Simulation summary

## NpAl2Si2 [P-3m1]
r2SCAN results
theoretical density: 5.65 g/cm3
E_compound − E_competing phases: -8 meV/atom
cohesive energy: 4.51 eV per atom
electronic density of states at the Fermi level N(EF): 0.40 per eV per atom

## thallium copper selenide (Tl2Cu9Se6) [P4/mmm]
r2SCAN+rVV10 results
theoretical density: 7.80 g/cm3
E_compound − E_competing phases: 50 meV/atom
cohesive energy: 3.60 eV per atom
electronic density of states at the Fermi level N(EF): 0.32 per eV per atom

## actinium ruthenium germanide (AcRuGe) [I41md]
r2SCAN results
theoretical density: 9.24 g/cm3
E_compound − E_competing phases: 126 meV/atom
cohesive energy: 5.10 eV per atom
electronic density of states at the Fermi level N(EF): 1.02 per eV per atom

## potassium scandium ruthenium telluride (KSc4Ru2Te) [Cmcm]
PBE results
theoretical density: 4.75 g/cm3
cohesive energy: 4.84 eV per atom
electronic density of states at the Fermi level N(EF): 0.43 per eV per atom

## PdGa5 intermetallic [I4/mcm]
r2SCAN results
theoretical density: 7.36 g/cm3
E_compound − E_competing phases: 12 meV/atom
cohesive energy: 3.27 eV per atom
electronic density of states at the Fermi level N(EF): 0.20 per eV per atom

## Bi(IO3)2Cl [C2]
vdW-DF3-opt2 results
theoretical density: 5.07 g/cm3

## barium scandium indium oxide (Ba2ScIn3O8) [P21/c]
r2SCAN+rVV10 results
theoretical density: 6.78 g/cm3
E_compound − E_competing phases: 20 meV/atom
cohesive energy: 5.39 eV per atom

## C15 CaIr2 [Fd-3m]
r2SCAN results
theoretical density: 13.23 g/cm3
cohesive energy: 5.96 eV per atom
electronic density of states at the Fermi level N(EF): 0.595 per eV per atom

## BaSr6O2(O2)5 [C2/m]
r2SCAN results
theoretical density: 4.88 g/cm3
E_compound − E_competing phases: 33 meV/atom
cohesive energy: 4.72 eV per atom

## sodium molybdate [Cmcm]
r2SCAN+U results
theoretical density: 3.29 g/cm3
E_compound − E_competing phases: 38 meV/atom
experimental value: Na2MoO4 (cubic, H1_1 type, Fd-3m): density 3.6 g/cm³

## spinel magnesium scandium selenide
r2SCAN+rVV10 results
theoretical density: 4.14 g/cm3
E_compound − E_competing phases: 1 meV/atom
cohesive energy: 4.84 eV per atom

## NaCl-type cerium monosulfide
PBE results
theoretical density: 6.22 g/cm3
E_compound − E_competing phases: -271 meV/atom
cohesive energy: 5.77 eV per atom
electronic density of states at the Fermi level N(EF): 1.80 per eV per atom
experimental value: density 5.88 g/cm³ (cubic, 298 K), cohesive energy 288.83 kcal/mol

## TiNbPd8 intermetallic [Pmm2]
r2SCAN results
theoretical density: 10.96 g/cm3
E_compound − E_competing phases: 6 meV/atom
cohesive energy: 4.86 eV per atom
electronic density of states at the Fermi level N(EF): 0.50 per eV per atom

## lanthanum thorium gallium arsenide (LaTh2GaAs2) [Imm2]
r2SCAN results
theoretical density: 8.01 g/cm3
cohesive energy: 5.34 eV per atom
electronic density of states at the Fermi level N(EF): 0.339 per eV per atom

## calcium tin sulfide (CaSnS3) [R-3]
PBEsol results
theoretical density: 3.60 g/cm3

## radium silver arsenide (RaAgAs) [P4/nmm]
r2SCAN+rVV10 results
theoretical density: 7.92 g/cm3
cohesive energy: 3.35 eV per atom
electronic density of states at the Fermi level N(EF): 0.017 per eV per atom

## LaCuSi [P63/mmc]
r2SCAN results
theoretical density: 5.94 g/cm3
E_compound − E_competing phases: -42 meV/atom
cohesive energy: 4.84 eV per atom
electronic density of states at the Fermi level N(EF): 0.28 per eV per atom

## strontium nickel germanide (SrNiGe) [Cmce]
r2SCAN results
theoretical density: 5.27 g/cm3
cohesive energy: 3.99 eV per atom
electronic density of states at the Fermi level N(EF): 0.722 per eV per atom

## SnICl [P63mc]
r2SCAN results
theoretical density: 4.23 g/cm3
E_compound − E_competing phases: 50 meV/atom
cohesive energy: 2.73 eV per atom

## platinum gold oxide (Pt7AuO16) [C2/m]
r2SCAN results
theoretical density: 11.59 g/cm3
E_compound − E_competing phases: 46 meV/atom
cohesive energy: 4.18 eV per atom

## tetragonal PbTiO3 [P4mm]
r2SCAN results
theoretical density: 7.60 g/cm3
E_compound − E_competing phases: -27 meV/atom
cohesive energy: 5.75 eV per atom
experimental value: density 7.78 g/cm³ (ceramic)

## lutetium palladium germanide (LuPd2Ge2) [I4/mmm]
r2SCAN+rVV10 results
theoretical density: 10.10 g/cm3
E_compound − E_competing phases: 36 meV/atom
cohesive energy: 5.07 eV per atom
electronic density of states at the Fermi level N(EF): 0.46 per eV per atom

## platinum iridium chloride (PtIrCl8) [C222], no spin
r2SCAN+rVV10 results
theoretical density: 4.68 g/cm3
cohesive energy: 3.06 eV per atom

## RhGe [P6/mmm], no spin
r2SCAN results
theoretical density: 8.83 g/cm3
cohesive energy: 5.02 eV per atom
electronic density of states at the Fermi level N(EF): 0.298 per eV per atom
experimental value: RhGe (Pnma): density 9.7 g/cm³ (calculated from X-ray cell)

## La6ThO10(O2) [P2/m]
r2SCAN results
theoretical density: 6.70 g/cm3
cohesive energy: 6.83 eV per atom

## LaRuGe [Cmcm]
r2SCAN results
theoretical density: 7.79 g/cm3
E_compound − E_competing phases: 71 meV/atom
cohesive energy: 5.37 eV per atom
electronic density of states at the Fermi level N(EF): 0.75 per eV per atom

## La2LuO4I [P4/mmm]
r2SCAN+rVV10 results
theoretical density: 6.97 g/cm3
E_compound − E_competing phases: 142 meV/atom
cohesive energy: 6.66 eV per atom

## TaNi6Sn [Pmm2]
r2SCAN results
theoretical density: 11.05 g/cm3
E_compound − E_competing phases: 53 meV/atom
cohesive energy: 5.08 eV per atom
electronic density of states at the Fermi level N(EF): 0.60 per eV per atom

## La2Ru2Ge2N [P-4m2], no spin
r2SCAN results
theoretical density: 7.52 g/cm3
cohesive energy: 5.45 eV per atom
electronic density of states at the Fermi level N(EF): 0.598 per eV per atom

## lead tetrafluoride [I4/mmm]
r2SCAN results
theoretical density: 6.39 g/cm3
E_compound − E_competing phases: 21 meV/atom
cohesive energy: 3.26 eV per atom
experimental value: density 6.7 g/cm³, cohesive energy 3.02 eV per atom (heats of formation)

## rhombohedral perovskite lanthanum aluminate
r2SCAN results
theoretical density: 6.51 g/cm3
E_compound − E_competing phases: -70 meV/atom
cohesive energy: 6.83 eV per atom
experimental value: density 6.532 g/cm³ (perovskite, from unit-cell volume)

## Li10MgCd2H16 [R-3m]
r2SCAN results
theoretical density: 2.04 g/cm3
E_compound − E_competing phases: 37 meV/atom
cohesive energy: 2.28 eV per atom